DFT results

* substrate-free ZrO2 film 8 cation layers thick, cut parallel to the (110) plane of the monoclinic P21/c crystal, H2O coverage of 3 per 39 Å² on each side: one-shot HSE06 on r2SCAN+rVV10 orbitals and geometries (remark: the same calculation in r2SCAN+rVV10 missed its lab check) surface energy (mean of both faces, relative to the crystal and free H2O at 0 K) -0.20 J m-2, energy of adsorption on the initially bare film, per H2O (negative when energetically favoured) -1.261 eV
* slab model of the orthorhombic Pca21 Hf0.5Zr0.5O2 (110) surface (free-standing, 8 cation layers), P along c, Hf and Zr ordered on alternate planes, F substituted for 3 O per 37 Å² on each face, 2 F per O removed: PBEsol on r2SCAN+rVV10 geometries (remark: not checked against measurements; it may have no barrier to the lower form; only metastable) surface energy (mean of both faces, relative to the crystal and free HF and H2O at 0 K) -0.88 J m-2, relative energy (references: monoclinic P21/c bulk, free HF and free H2O, 0 K) -198.0 meV per cation, reaction energy relative to the bare film per O replaced by 2 F, consuming HF and releasing H2O (negative if favorable) -1.895 eV, absolute difference in E_vac between the top and bottom surfaces 0.00 eV